Simulation summary

Crystal, Case, Theory, Calculated lowest direct bandgap [eV], experiment
CsCl-type CsBr, (110) in-plane biaxial strain of -0.8%, TPSS, 4.655, unstrained CsBr (Pm-3m): band gap 7.3 eV